Simulation summary

DFT (PBEsol) gives Sn$_{2}$TlHf$_{4}$ (space group No. 65) an average bond length from Sn to its 12 closest atoms of 3.054 angstrom.